Relaxed structures from a DFT study of Ni(iPr-dad)2 adsorbed on Al/Ni-terminated NiAl(110) precovered with 21.9 Ni per nm²

They can include metastable forms and reference structures, such as a clean host or a free molecule. Learned potentials proposed many of the starting structures, and made any amorphous part.

A slab (Al56C16H32N4Ni93), relaxed in rev-vdW-DF2 with the first 56 atoms held:
201
Lattice="14.112 0 0 -4.704 11.6418 0 0 0 30" pbc="T T F"
Ni 0 0 6
Ni 7.056 0 6
Al 4.704 0.832 6
Al 11.76 0.832 6
Ni 2.352 1.663 6
Ni 9.408 1.663 6
Al 0 2.495 6
Al 7.056 2.495 6
Ni 4.704 3.326 6
Ni 11.76 3.326 6
Al 2.352 4.158 6
Al 9.408 4.158 6
Ni 0 4.989 6
Ni 7.056 4.989 6
Al -2.352 5.821 6
Al 4.704 5.821 6
Ni 2.352 6.652 6
Ni 9.408 6.652 6
Al 0 7.484 6
Al 7.056 7.484 6
Ni -2.352 8.316 6
Ni 4.704 8.316 6
Al 2.352 9.147 6
Al 9.408 9.147 6
Ni 0 9.979 6
Ni 7.056 9.979 6
Al -2.352 10.81 6
Al 4.704 10.81 6
Ni 3.528 0 8.037
Ni 10.584 0 8.037
Al 1.176 0.832 8.037
Al 8.232 0.832 8.037
Ni 5.88 1.663 8.037
Ni 12.936 1.663 8.037
Al 3.528 2.495 8.037
Al 10.584 2.495 8.037
Ni 1.176 3.326 8.037
Ni 8.232 3.326 8.037
Al -1.176 4.158 8.037
Al 5.88 4.158 8.037
Ni 3.528 4.989 8.037
Ni 10.584 4.989 8.037
Al 1.176 5.821 8.037
Al 8.232 5.821 8.037
Ni -1.176 6.652 8.037
Ni 5.88 6.652 8.037
Al 3.528 7.484 8.037
Al 10.584 7.484 8.037
Ni 1.176 8.316 8.037
Ni 8.232 8.316 8.037
Al -1.176 9.147 8.037
Al 5.88 9.147 8.037
Ni -3.528 9.979 8.037
Ni 3.528 9.979 8.037
Al 1.176 10.81 8.037
Al 8.232 10.81 8.037
Al 11.793 0.87 10.044
Al 2.337 4.141 10.04
Al 9.401 4.15 10.043
Al 7.073 7.499 10.046
Al -2.385 10.776 9.998
Al 4.673 10.775 10.039
Ni 2.352 11.633 10.008
Ni 9.404 11.634 10.015
Al 4.747 0.887 10.083
Ni 2.395 1.675 10.088
Ni 9.43 1.674 10.078
Al -0.014 2.5 10.062
Al 7.025 2.496 10.081
Ni 4.682 3.325 10.107
Ni 11.744 3.322 10.114
Ni 0.028 5.02 10.112
Ni 7.084 5.02 10.1
Al 4.699 5.826 10.071
Al 11.757 5.824 10.061
Ni 2.331 6.618 10.138
Ni 9.387 6.626 10.143
Al 0.017 7.499 10.052
Ni -2.334 8.315 10.132
Ni 4.726 8.321 10.143
Al 2.368 9.133 10.055
Al 9.415 9.127 10.052
Ni -0.019 9.981 10.072
Ni 7.021 9.97 10.079
Ni -1.215 11.58 11.832
Ni 5.884 11.637 11.855
Al 1.172 0.827 12.004
Al 8.246 0.814 12.006
Ni 1.193 3.296 11.996
Ni 8.238 3.308 11.977
Ni 3.483 4.828 11.992
Ni 10.563 4.899 11.987
Ni -1.15 6.734 11.979
Ni 5.928 6.776 11.987
Ni 1.206 8.329 11.995
Ni 8.249 8.316 12.01
Ni -3.552 10.006 12.022
Al 8.212 10.813 12.007
Al 1.141 10.877 12.009
Ni 12.964 1.689 12.138
Al -1.16 4.213 12.077
Al 5.876 4.273 12.06
Al 3.541 7.41 12.122
Al 10.588 7.446 12.144
Ni 3.462 9.986 12.087
Al 10.574 2.405 12.33
Al -1.178 9.188 12.33
Ni 6.003 1.836 12.383
Al 1.183 5.817 12.414
Al 8.246 5.818 12.421
Al 5.864 9.239 12.398
Al 3.501 2.279 12.456
Ni 7.059 0.003 13.913
Ni 4.692 0.198 13.914
Ni -4.697 11.625 13.891
Ni 11.753 0.02 13.988
Ni 4.691 3.639 14.005
Ni 11.743 3.765 14.049
Ni -2.307 11.616 13.952
Ni 4.733 11.551 13.974
Ni 8.27 1.897 14.145
Ni 0.032 3.82 14.113
Ni 2.387 3.842 14.076
Ni 7.065 3.793 14.076
Ni 9.416 3.876 14.052
Ni 5.869 5.707 14.141
Ni 0.017 7.71 14.05
Ni 7.06 7.681 14.082
Ni -2.291 7.776 14.144
Ni 4.748 7.772 14.128
Ni 1.151 9.719 14.091
Ni 8.211 9.675 14.125
Ni 1.243 1.901 14.186
Ni -1.164 5.739 14.153
Ni 3.551 5.79 14.164
Ni 10.605 5.815 14.202
Ni 2.341 7.739 14.156
Ni 9.392 7.724 14.196
Ni -3.514 9.688 14.405
Ni 3.521 9.687 14.517
Ni 12.97 1.884 14.612
Ni -1.114 9.75 14.63
Ni 10.55 1.878 14.694
Ni 1.19 5.775 14.739
Ni 8.222 5.755 14.749
Ni 5.934 9.693 14.742
Ni 5.937 1.871 14.987
Ni 3.464 1.907 15.229
H -1.284 10.86 16.521
H 1.298 0.618 16.623
H 5.862 5.391 16.618
H 0.915 11.552 16.574
C 5.308 0.956 16.673
H 1.361 3.078 16.706
H 0.446 5.406 16.767
H 8.118 4.005 16.9
N 3.934 1.194 16.994
H 7.307 1.802 17.101
H -0.994 3.317 17.096
C 6.223 1.942 17.164
H 2.192 5.351 17.225
C -1.478 11.574 17.367
C 1.724 0.1 17.497
C 1.176 5.052 17.527
H -3.454 10.749 17.551
C 1.065 3.531 17.672
C 5.79 5.388 17.721
N 5.67 2.95 17.841
C -0.371 3.108 17.982
C 7.93 4.053 17.986
H 4.723 5.436 17.99
H 6.296 6.288 18.1
H -0.441 2.033 18.198
Ni 3.874 2.669 18.299
C 6.436 4.122 18.293
H 1.472 0.659 18.409
H 8.419 4.961 18.369
H 8.415 3.185 18.46
H 0.928 5.557 18.476
H 0.195 10.85 18.594
C -0.898 10.962 18.644
N 2.068 3.1 18.654
H -0.802 3.672 18.825
H -1.336 9.965 18.8
H 6.315 4.171 19.389
H -1.152 11.593 19.509
C 1.768 3.129 19.947
N 4.028 2.744 20.189
H 6.059 2.373 20.306
H 0.76 3.336 20.309
C 2.861 2.92 20.804
C 5.226 2.493 21.013
H 4.943 0.333 21.153
H 5.544 4.627 21.366
C 5.114 1.192 21.814
H 2.766 2.904 21.892
C 5.527 3.685 21.931
H 6.047 1.018 22.37
H 6.506 3.549 22.414
H 4.291 1.24 22.543
H 4.77 3.777 22.724

A slab (Al56C16H32N4Ni93), relaxed in rev-vdW-DF2 with the first 56 atoms held:
201
Lattice="14.112 0 0 -4.704 11.6418 0 0 0 30" pbc="T T F"
Ni 0 0 6
Ni 7.056 0 6
Al 4.704 0.832 6
Al 11.76 0.832 6
Ni 2.352 1.663 6
Ni 9.408 1.663 6
Al 0 2.495 6
Al 7.056 2.495 6
Ni 4.704 3.326 6
Ni 11.76 3.326 6
Al 2.352 4.158 6
Al 9.408 4.158 6
Ni 0 4.989 6
Ni 7.056 4.989 6
Al -2.352 5.821 6
Al 4.704 5.821 6
Ni 2.352 6.652 6
Ni 9.408 6.652 6
Al 0 7.484 6
Al 7.056 7.484 6
Ni -2.352 8.316 6
Ni 4.704 8.316 6
Al 2.352 9.147 6
Al 9.408 9.147 6
Ni 0 9.979 6
Ni 7.056 9.979 6
Al -2.352 10.81 6
Al 4.704 10.81 6
Ni 3.528 0 8.037
Ni 10.584 0 8.037
Al 1.176 0.832 8.037
Al 8.232 0.832 8.037
Ni 5.88 1.663 8.037
Ni 12.936 1.663 8.037
Al 3.528 2.495 8.037
Al 10.584 2.495 8.037
Ni 1.176 3.326 8.037
Ni 8.232 3.326 8.037
Al -1.176 4.158 8.037
Al 5.88 4.158 8.037
Ni 3.528 4.989 8.037
Ni 10.584 4.989 8.037
Al 1.176 5.821 8.037
Al 8.232 5.821 8.037
Ni -1.176 6.652 8.037
Ni 5.88 6.652 8.037
Al 3.528 7.484 8.037
Al 10.584 7.484 8.037
Ni 1.176 8.316 8.037
Ni 8.232 8.316 8.037
Al -1.176 9.147 8.037
Al 5.88 9.147 8.037
Ni -3.528 9.979 8.037
Ni 3.528 9.979 8.037
Al 1.176 10.81 8.037
Al 8.232 10.81 8.037
Al 4.711 0.809 10.046
Al 11.768 0.803 10.05
Al -0.009 2.469 10.006
Al 7.037 2.467 10.02
Ni 4.708 3.305 10.002
Ni 11.761 3.308 10.006
Al 9.448 4.199 10.046
Al -0.019 7.47 10.037
Al 7.046 7.476 10.048
Al 4.716 10.818 10.048
Ni 0.024 0.006 10.142
Ni 7.076 0.007 10.148
Ni 9.377 1.648 10.072
Ni 2.337 1.663 10.077
Al 2.406 4.214 10.08
Ni 0.051 5.005 10.081
Ni 7.077 5.006 10.076
Al 4.665 5.815 10.088
Al 11.743 5.823 10.062
Ni 2.328 6.652 10.1
Ni 9.393 6.653 10.117
Ni -2.328 8.343 10.116
Ni 4.724 8.335 10.106
Al 2.343 9.151 10.074
Al 9.405 9.155 10.068
Ni -0.024 9.946 10.148
Ni 7.031 9.946 10.149
Al -2.34 10.823 10.058
Ni 1.2 3.286 11.85
Ni 8.242 3.318 11.844
Ni 3.556 0.005 12
Ni 5.816 1.704 12.009
Ni 12.924 1.696 11.989
Al 10.561 2.483 11.999
Al 3.487 2.565 12.029
Al -1.176 4.14 11.971
Al 5.878 4.15 11.992
Ni -1.179 6.638 11.991
Ni 5.873 6.63 11.98
Ni 1.13 8.142 11.984
Ni 8.212 8.223 11.992
Ni -3.506 10.063 11.996
Ni 3.567 10.089 11.989
Ni 5.889 11.628 12.009
Al 10.602 7.545 12.089
Al 3.514 7.565 12.069
Al 1.189 10.754 12.136
Al 8.231 10.777 12.148
Ni 10.619 5.015 12.162
Al 8.217 5.728 12.319
Al 1.174 0.893 12.387
Al 8.199 0.914 12.407
Al -1.165 9.146 12.434
Al 5.889 9.133 12.436
Ni 3.583 5.114 12.472
Al 1.119 5.608 12.466
Ni 7.096 3.206 13.943
Ni 0.037 3.265 13.891
Ni 4.721 3.309 13.891
Ni 11.762 3.282 13.869
Ni 9.403 3.317 13.989
Ni 2.346 6.902 14.033
Ni 9.392 7.06 14.045
Ni 3.519 1.345 14.073
Ni 10.554 1.329 14.122
Ni 2.369 3.437 14.143
Ni -1.138 5.212 14.097
Ni 5.94 5.201 14.126
Ni 4.71 7.074 14.094
Ni 0.021 7.154 14.082
Ni 7.065 7.18 14.056
Ni 3.526 8.986 14.126
Ni 1.203 9.073 14.148
Ni -2.34 10.998 14.066
Ni 4.708 10.97 14.083
Ni 9.467 11.073 14.15
Ni -2.329 7.125 14.152
Ni -3.523 9.041 14.175
Ni 8.253 9.112 14.213
Ni -0.018 11.004 14.172
Ni 2.41 11.031 14.159
Ni 7.028 11.009 14.202
Ni 12.929 1.331 14.343
Ni 5.901 1.306 14.363
Ni 10.617 5.178 14.641
Ni 8.28 1.343 14.741
Ni 1.2 1.394 14.748
Ni 8.205 5.174 14.682
Ni 5.863 9.041 14.77
Ni -1.173 9.063 14.769
Ni 3.637 5.231 15.136
Ni 1.041 5.229 15.183
C 1.731 2.815 16.212
C 3.169 2.95 16.237
H -1.018 3.605 16.213
H 3.75 2.02 16.294
H 5.786 4.06 16.275
H 2.113 8.093 16.292
H 1.376 1.812 16.587
N 1.01 3.955 16.631
N 3.729 4.121 16.701
H 0.74 9.979 17.035
H 3.327 10.101 16.996
C -0.39 3.715 17.125
H 5.622 1.907 17.198
C 5.149 4.043 17.189
H -0.786 5.844 17.229
H -0.59 1.538 17.254
Ni 2.28 5.276 17.44
H 5.269 6.196 17.385
C 2.117 8.35 17.367
H 4.273 8.652 17.411
H -0.057 8.445 17.472
C 3.351 9.209 17.642
C 0.814 9.088 17.678
C -0.559 2.417 17.917
C 5.472 2.733 17.912
C -0.897 4.948 17.86
C 5.49 5.297 17.981
H 12.144 4.825 18.082
N 2.188 7.059 18.087
H 6.567 5.302 18.208
H 12.591 2.446 18.451
H 6.414 2.848 18.467
H 4.683 2.442 18.619
H 0.239 2.266 18.656
H 0.767 9.416 18.729
H 3.394 9.543 18.691
H -0.352 5.118 18.801
H 4.925 5.358 18.922
H 2.392 2.777 19.26
N 2.295 4.841 19.36
C 2.186 7.148 19.409
H 2.139 8.106 19.931
C 2.36 3.541 20.056
C 2.248 5.927 20.105
H 0.191 3.5 20.382
H 4.53 3.668 20.357
C 1.12 3.305 20.929
C 3.624 3.415 20.918
H 2.255 5.889 21.199
H 1.102 2.264 21.284
H 3.722 2.384 21.289
H 1.14 3.959 21.814
H 3.565 4.08 21.792

A slab (Al56C16H32N4Ni93), relaxed in rev-vdW-DF2 with the first 56 atoms held:
201
Lattice="14.112 0 0 -4.704 11.6418 0 0 0 30" pbc="T T F"
Ni 0 0 6
Ni 7.056 0 6
Al 4.704 0.832 6
Al 11.76 0.832 6
Ni 2.352 1.663 6
Ni 9.408 1.663 6
Al 0 2.495 6
Al 7.056 2.495 6
Ni 4.704 3.326 6
Ni 11.76 3.326 6
Al 2.352 4.158 6
Al 9.408 4.158 6
Ni 0 4.989 6
Ni 7.056 4.989 6
Al -2.352 5.821 6
Al 4.704 5.821 6
Ni 2.352 6.652 6
Ni 9.408 6.652 6
Al 0 7.484 6
Al 7.056 7.484 6
Ni -2.352 8.316 6
Ni 4.704 8.316 6
Al 2.352 9.147 6
Al 9.408 9.147 6
Ni 0 9.979 6
Ni 7.056 9.979 6
Al -2.352 10.81 6
Al 4.704 10.81 6
Ni 3.528 0 8.037
Ni 10.584 0 8.037
Al 1.176 0.832 8.037
Al 8.232 0.832 8.037
Ni 5.88 1.663 8.037
Ni 12.936 1.663 8.037
Al 3.528 2.495 8.037
Al 10.584 2.495 8.037
Ni 1.176 3.326 8.037
Ni 8.232 3.326 8.037
Al -1.176 4.158 8.037
Al 5.88 4.158 8.037
Ni 3.528 4.989 8.037
Ni 10.584 4.989 8.037
Al 1.176 5.821 8.037
Al 8.232 5.821 8.037
Ni -1.176 6.652 8.037
Ni 5.88 6.652 8.037
Al 3.528 7.484 8.037
Al 10.584 7.484 8.037
Ni 1.176 8.316 8.037
Ni 8.232 8.316 8.037
Al -1.176 9.147 8.037
Al 5.88 9.147 8.037
Ni -3.528 9.979 8.037
Ni 3.528 9.979 8.037
Al 1.176 10.81 8.037
Al 8.232 10.81 8.037
Ni 0.006 0.013 10.012
Ni 7.05 0.017 10.013
Al 4.725 0.855 10.019
Al 11.789 0.869 10.005
Al 7.046 2.514 10.048
Al 2.337 4.147 10.048
Al 0.01 7.495 10.043
Al 7.071 7.496 10.044
Al -2.382 10.771 10.048
Ni 2.384 1.675 10.076
Ni 9.42 1.656 10.085
Al -0.008 2.518 10.052
Ni 4.683 3.32 10.138
Ni 11.738 3.329 10.131
Al 9.389 4.141 10.059
Ni 0.023 5.021 10.14
Al 4.709 5.81 10.066
Al 11.759 5.819 10.062
Ni 2.326 6.629 10.096
Ni 9.379 6.622 10.117
Ni -2.335 8.319 10.116
Ni 4.729 8.314 10.092
Al 9.427 9.144 10.058
Al 2.393 9.156 10.097
Ni -0.01 9.966 10.089
Ni 7.01 9.968 10.077
Al 4.656 10.761 10.079
Ni 7.075 5.02 10.152
Ni 10.606 0.058 11.836
Ni 3.533 0.007 11.854
Al 1.202 0.833 12.006
Al 8.245 0.753 12.039
Ni 5.925 1.623 12.008
Ni 12.963 1.648 12.031
Ni 1.163 3.329 12.008
Ni 8.196 3.306 12.008
Ni 3.49 4.879 11.988
Ni 10.554 4.914 11.989
Ni -1.154 6.745 11.982
Ni 5.908 6.779 11.984
Al 3.527 7.383 12.049
Ni 1.174 8.339 11.981
Ni 8.242 8.339 11.985
Al 1.189 10.816 12.038
Al 8.232 10.826 11.985
Al -1.178 4.203 12.133
Al 5.869 4.2 12.144
Al 10.568 7.425 12.089
Ni -3.562 9.954 12.149
Al 10.58 2.454 12.325
Al -1.169 9.237 12.318
Al 3.555 2.421 12.376
Al 1.167 5.828 12.417
Al 8.216 5.821 12.441
Al 5.899 9.32 12.353
Ni 3.393 9.795 12.551
Ni 0.003 0.027 13.889
Ni 11.729 0.052 13.928
Ni 4.686 0.083 13.96
Ni 0.001 7.775 14.04
Ni 7.053 7.778 14.026
Ni -2.329 7.881 14.05
Ni 4.715 8.023 13.973
Ni 4.706 11.477 13.951
Ni -2.338 11.627 13.986
Ni 2.379 11.619 14.01
Ni 8.261 1.933 14.115
Ni 1.204 1.976 14.126
Ni 9.398 3.943 14.059
Ni 11.711 3.869 14.128
Ni 2.354 3.975 14.077
Ni 3.541 5.956 14.141
Ni 9.391 7.823 14.15
Ni 2.36 7.878 14.085
Ni 8.196 9.745 14.121
Ni 0.024 3.928 14.185
Ni 4.66 3.907 14.163
Ni 7.082 3.931 14.186
Ni -1.189 5.835 14.196
Ni 5.864 5.867 14.183
Ni 10.582 5.903 14.176
Ni 1.156 9.749 14.205
Ni 5.888 1.981 14.37
Ni 12.939 1.962 14.428
Ni 10.527 1.906 14.631
Ni -3.551 9.768 14.629
Ni 3.487 1.958 14.695
Ni 1.193 5.899 14.744
Ni -1.137 9.767 14.674
Ni 8.236 5.878 14.781
Ni 5.975 9.751 14.968
Ni 3.504 9.761 15.273
H 10.784 1.162 16.348
H 3.699 6.981 16.45
H 1.067 10.937 16.553
H 1.54 8.349 16.669
C 5.527 8.902 16.75
H 6.012 7.923 16.812
H 4.432 1.37 16.89
N 4.129 8.972 16.953
C 6.261 10.103 17.043
H 7.355 10.097 17.085
H 12.923 0.369 17.193
H 6.165 1.648 17.215
H -1.24 10.646 17.155
C 3.508 7.662 17.312
N 5.533 11.154 17.44
C 10.798 0.846 17.455
H 1.545 6.797 17.537
C 2.006 7.798 17.502
C 5.267 1.117 17.569
C 0.783 11.244 17.576
H 8.865 1.755 17.828
H 12.587 1.995 17.796
C 12.269 0.944 17.863
Ni 3.741 10.654 17.908
H 10.252 2.867 17.962
C -0.496 10.499 17.959
H -0.324 9.418 18.062
C 9.905 1.846 18.177
H 1.781 8.321 18.443
N 1.952 10.959 18.426
H 5.208 6.869 18.471
H 5.014 1.479 18.579
C 4.126 7.037 18.564
H 3.654 6.058 18.735
H 12.426 0.598 18.899
H -0.948 10.88 18.888
H 9.919 1.695 19.268
H 3.937 7.672 19.442
H 6.052 8.889 19.576
C 1.766 10.904 19.74
N 4.066 10.74 19.809
H 6.032 11.335 19.838
H 0.777 10.975 20.196
C 5.373 10.747 20.491
C 2.944 10.812 20.506
C 5.962 9.337 20.573
H 6.965 9.378 21.024
H 5.328 8.686 21.194
H 2.93 10.84 21.598
H 9.588 0.771 21.821
C 5.358 11.421 21.863
H 6.394 11.552 22.206
H 4.838 10.815 22.621

A slab (Al56C16H32N4Ni93, net moment 1.9 μB), relaxed in rev-vdW-DF2 with the first 56 atoms held:
201
Lattice="14.112 0 0 -4.704 11.6418 0 0 0 30" pbc="T T F"
Ni 0 0 6
Ni 7.056 0 6
Al 4.704 0.832 6
Al 11.76 0.832 6
Ni 2.352 1.663 6
Ni 9.408 1.663 6
Al 0 2.495 6
Al 7.056 2.495 6
Ni 4.704 3.326 6
Ni 11.76 3.326 6
Al 2.352 4.158 6
Al 9.408 4.158 6
Ni 0 4.989 6
Ni 7.056 4.989 6
Al -2.352 5.821 6
Al 4.704 5.821 6
Ni 2.352 6.652 6
Ni 9.408 6.652 6
Al 0 7.484 6
Al 7.056 7.484 6
Ni -2.352 8.316 6
Ni 4.704 8.316 6
Al 2.352 9.147 6
Al 9.408 9.147 6
Ni 0 9.979 6
Ni 7.056 9.979 6
Al -2.352 10.81 6
Al 4.704 10.81 6
Ni 3.528 0 8.037
Ni 10.584 0 8.037
Al 1.176 0.832 8.037
Al 8.232 0.832 8.037
Ni 5.88 1.663 8.037
Ni 12.936 1.663 8.037
Al 3.528 2.495 8.037
Al 10.584 2.495 8.037
Ni 1.176 3.326 8.037
Ni 8.232 3.326 8.037
Al -1.176 4.158 8.037
Al 5.88 4.158 8.037
Ni 3.528 4.989 8.037
Ni 10.584 4.989 8.037
Al 1.176 5.821 8.037
Al 8.232 5.821 8.037
Ni -1.176 6.652 8.037
Ni 5.88 6.652 8.037
Al 3.528 7.484 8.037
Al 10.584 7.484 8.037
Ni 1.176 8.316 8.037
Ni 8.232 8.316 8.037
Al -1.176 9.147 8.037
Al 5.88 9.147 8.037
Ni -3.528 9.979 8.037
Ni 3.528 9.979 8.037
Al 1.176 10.81 8.037
Al 8.232 10.81 8.037
Ni 0.006 0.005 10.012
Ni 7.058 0.009 10.009
Al 4.731 0.862 10.031
Al 11.798 0.877 10.018
Al 7.038 2.506 10.047
Al 2.332 4.144 10.042
Al 0.005 7.493 10.039
Al 7.07 7.5 10.041
Al -2.376 10.781 10.028
Ni 2.384 1.679 10.078
Ni 9.421 1.654 10.082
Al -0.015 2.511 10.062
Ni 4.679 3.319 10.134
Ni 11.741 3.336 10.12
Al 9.387 4.144 10.056
Ni 0.023 5.019 10.127
Ni 7.073 5.022 10.139
Al -2.353 5.83 10.06
Al 4.706 5.814 10.068
Ni 2.321 6.624 10.099
Ni 9.381 6.625 10.127
Ni -2.336 8.327 10.125
Ni 4.728 8.318 10.105
Al 2.39 9.148 10.093
Al 9.417 9.139 10.05
Ni -0.017 9.963 10.078
Ni 7.005 9.971 10.089
Al 4.665 10.757 10.091
Ni 3.525 -0.001 11.85
Ni 10.622 0.073 11.855
Al 8.257 0.736 12.03
Al 1.193 0.838 12.005
Ni 1.165 3.322 12.008
Ni 8.182 3.296 11.99
Ni 3.473 4.858 11.984
Ni 10.56 4.93 11.98
Ni -1.153 6.751 11.987
Ni 5.917 6.803 11.985
Ni 1.16 8.324 11.977
Ni 8.23 8.338 11.989
Al 1.168 10.822 12.006
Al 8.23 10.834 11.991
Ni 5.94 1.641 12.054
Ni 12.956 1.681 12.106
Al -1.172 4.221 12.111
Al 5.858 4.224 12.119
Al 3.533 7.36 12.057
Al 10.573 7.449 12.108
Ni -3.559 9.993 12.065
Al 10.558 2.468 12.283
Al 3.549 2.396 12.39
Al 1.167 5.825 12.426
Al 8.222 5.822 12.419
Al -1.185 9.231 12.355
Al 5.912 9.366 12.465
Ni 3.381 9.772 12.49
Ni 14.103 0 13.887
Ni 4.67 0.054 13.971
Ni 9.385 3.895 14.029
Ni 7.032 7.755 14.045
Ni 4.712 8.008 13.989
Ni 4.705 11.391 13.95
Ni -2.343 11.598 13.975
Ni 2.35 11.596 13.957
Ni 7.016 11.628 13.979
Ni 1.2 1.937 14.136
Ni 8.249 1.886 14.099
Ni 11.706 3.787 14.075
Ni 2.346 3.936 14.083
Ni 4.654 3.854 14.133
Ni 7.06 3.876 14.147
Ni 3.535 5.914 14.143
Ni -0.013 7.72 14.062
Ni -2.327 7.8 14.103
Ni 2.336 7.822 14.072
Ni 9.374 7.755 14.147
Ni 1.117 9.708 14.114
Ni 8.188 9.699 14.114
Ni 0.006 3.862 14.175
Ni -1.196 5.766 14.181
Ni 5.852 5.83 14.159
Ni 10.576 5.837 14.194
Ni 5.873 1.931 14.463
Ni -3.552 9.708 14.49
Ni 10.514 1.835 14.578
Ni 12.927 1.893 14.554
Ni 3.475 1.922 14.73
Ni -1.156 9.725 14.693
Ni 1.179 5.843 14.755
Ni 8.209 5.82 14.753
Ni 3.42 9.746 15.132
Ni 5.986 9.752 15.216
H 8.637 8.989 16.436
H 8.216 1.821 16.519
H 3.486 7.593 16.701
C 3.974 8.576 16.716
H 1.241 11.387 16.685
H 8.14 11.524 16.732
C 5.434 8.636 16.795
H 1.387 8.851 16.764
H 9.217 4.063 16.887
H 5.997 7.698 16.851
H 6.682 3.61 17.053
N 3.281 9.698 17.107
N 5.96 9.836 17.215
H 10.365 2.781 17.338
C 8.26 2.231 17.548
C 8.31 8.845 17.481
C 1.867 9.486 17.535
C 9.403 3.248 17.605
H 7.944 7.812 17.582
C 1.129 10.812 17.618
C 6.91 2.883 17.849
H 0.054 10.634 17.774
C 7.851 11.308 17.774
H 6.099 2.14 17.864
C 7.286 9.897 17.891
Ni 4.514 11.008 17.912
H 11.809 0.414 18.087
H 9.2 8.947 18.122
N 8.593 1.09 18.421
H 8.745 11.412 18.408
H 1.513 11.415 18.456
H 9.49 3.678 18.616
H 6.913 3.427 18.807
H 2.387 7.812 18.849
C 1.815 8.752 18.872
H 7.055 9.716 18.952
H 0.77 8.509 19.117
C 8.446 1.246 19.727
H 2.217 9.398 19.665
H 5.537 8.891 19.924
N 4.691 10.779 19.868
H 8.032 2.156 20.17
C 8.889 0.167 20.521
C 5.256 9.666 20.657
H 7.198 10.686 20.742
H 3.389 8.626 21.137
C 6.516 10.133 21.402
H 8.827 0.199 21.614
C 4.271 9.032 21.645
H 7.054 9.27 21.821
H 4.769 8.207 22.174
H 6.242 10.8 22.234
H 3.935 9.756 22.401
